DFT results

With DFT (LDA), we obtain for a (001)-oriented orthorhombic Ta<sub>2</sub>NbC<sub>3</sub> surface (Immm) (4.7 Å film) a workfunction of 4.19 eV. Calculations on trigonal PdNiSeTe (P3m1) with DFT (LDA) (remark: doubtful: it includes the strain energy of another functional's geometry) yield a formation energy from the elements of -0.25 eV atom⁻¹. With DFT-PBEsol, we obtain for the point defect V<sub>Al</sub><sup>×</sup> (next to 8 Al, 3 Nb and 1 Ti) in monoclinic TiNbAl<sub>6</sub> (C2/m) (24-atom cell, from the pure elements) an E<sub>form</sub> of 2.87 eV. Calculations on orthorhombic CaCuPt<sub>4</sub> (Cmmm) with DFT-PBEsol yield an average volume per atom of 17.1 Å^3/atom. Calculations on Ba2TiNbO6 (P4/mmm) with RPBE yield a DOS within ~0.4 eV of E<sub>F</sub> of 0.215 states/eV per atom. With PET-MAD-S 1.6 (machine-learned potential), we obtain for orthorhombic Cu<sub>3</sub>NbSe<sub>2</sub>S<sub>2</sub> (Cmm2) an average volume per atom of 21.7 Å^3/atom. With DFT-PBEsol, we obtain for a (11-20)-oriented trigonal CoPdNi surface (P3m1) (3.9 Å film) an E<sub>surf</sub> of 2.24 J/m². Calculations on the (110) surface of zinc-blende FeN (F-43m) (7.4 Å film) with DFT-PBEsol (remark: doubtful) yield a DOS within ~0.2 eV of E<sub>F</sub> of 0.551 states/eV per atom. With DFT-PBE, we obtain for LuScGaAlO6 (R3) an average volume per atom of 10.8 Å^3/atom. Calculations on cubic SrPbNb<sub>2</sub>O<sub>6</sub> (Fm-3m) with r2SCAN+rVV10 (remark: doubtful: the cell and its end members may not have kept one structure) yield a formation energy referenced to the Pm-3m phases of PbNbO<sub>3</sub> and SrNbO<sub>3</sub> of 0.475 meV atom⁻¹. With DFT-PBEsol, we obtain for monoclinic Ga<sub>6</sub>PN<sub>5</sub> (Cm) a cell parameter a of 5.695 angstrom, a unit-cell edge length b of 9.896 angstrom, a unit-cell edge length c of 5.685 angstrom, a volumetric mass density of 5.701 g/cc, an average nearest-neighbor distance ⟨d<sub>NN</sub>⟩ of 1.979 angstrom and an angle β between the conventional lattice vectors a and c of 109.2 deg. Calculations on monoclinic Co<sub>2</sub>Ni<sub>3</sub>Cu (Cm) with MACE-MPA-0 (machine-learned potential) yield a polycrystalline shear modulus in the Voigt-Reuss-Hill approximation of 84.78 GPa, a Young's modulus (Voigt–Reuss–Hill average) of 220.4 GPa, a highest zone-center phonon frequency of the computed cell of 268.7 cm⁻¹, a formation energy referenced to the Cm phases of Co<sub>5</sub>Cu and Ni<sub>5</sub>Cu of -8.259 meV atom⁻¹, a ν<sub>H</sub> of 0.300 and a longitudinal wave velocity of the polycrystalline aggregate of 5.770 km s⁻¹. With DFT-PBE, we obtain for the (110) surface of HgTe (F-43m) (7.1 Å film) an average nearest-neighbor distance ⟨d<sub>NN</sub>⟩ of 2.828 angstrom, a slab thickness between the outermost nuclei of 5.060 angstrom and a closest atom–atom distance of 2.817 angstrom. With PBE+D3(BJ), we obtain for a (10-10)-oriented trigonal In<sub>6</sub>P<sub>3</sub>SbAs<sub>2</sub> surface (P31m) (6.4 Å film) an IP of 5.04 eV. Calculations on monoclinic ordered Li<sub>4</sub>Sr<sub>0.5</sub>Ca<sub>0.5</sub>B<sub>2</sub>O<sub>6</sub> (P2/m) with MACE-MPA-0+D3(BJ) (machine-learned potential) yield a transverse wave speed c<sub>T</sub> in a polycrystalline solid of 3.589 km s⁻¹ and a Debye temperature (elastic) of 549.6 K. With PET-MAD-S 1.6+D3(BJ) (machine-learned potential), we obtain for an atomically thin sheet of 1T-SnSSe (1 layer) a formation energy from the elements of -0.43 eV atom⁻¹. Calculations on the (10-10) face of trigonal PdTe<sub>2</sub> (palladium ditelluride) (P-3m1) (14.1 Å film) with DFT-PBEsol yield a DOS within ~0.2 eV of E<sub>F</sub> of 0.394 states/eV per atom. Calculations on orthorhombic ordered Hf<sub>0.5</sub>Zr<sub>0.5</sub>GeSi (F222) with DFT-PBEsol yield an average volume per atom of 16.7 Å^3/atom. With DFT-r2SCAN, we obtain for monoclinic ordered MgHfZr<sub>0.5</sub>Ti<sub>0.5</sub>O<sub>5</sub> (Cm) (remark: doubtful) a CBM effective mass of 5.66 mₑ. With DFT-PBE, we obtain for a (100)-oriented orthorhombic Pb<sub>3</sub>S<sub>2</sub>Se surface (Imm2) (8.6 Å film) an E<sub>surf</sub> of 0.21 J/m². With DFT-PBEsol, we obtain for monoclinic SnSi<sub>11</sub> (Cm) a polycrystalline shear modulus in the Voigt-Reuss-Hill approximation of 55.97 GPa, a Young's modulus (Voigt–Reuss–Hill average) of 138.2 GPa, a ν<sub>H</sub> of 0.235 and a H<sub>V</sub> (empirical estimate) of 8.451 GPa. With DFT-PBE, we obtain for a (11-20)-oriented rhombohedral ordered CdSe<sub>0.25</sub>Te<sub>0.75</sub> surface (R3m) (4.6 Å film) an E<sub>surf</sub> of 0.16 J/m². With r2SCAN+D3(BJ), we obtain for trigonal HfPt<sub>3</sub>Se<sub>4</sub>Te<sub>4</sub> (P3m1) (remark: doubtful: the gap is so narrow that the bands may be crossed or inverted) a calculated direct gap E<sub>g</sub>,dir of 0.482 eV. Calculations on orthorhombic Sb<sub>2</sub>S<sub>3</sub> (antimony trisulfide) (Pnma) with SevenNet-l3i5+D3(BJ) (machine-learned potential) yield a formation energy from the elements of -0.39 eV atom⁻¹. As measured, Sb2S3 (Pnma) has a formation enthalpy of -36 kcal/mol (298 K).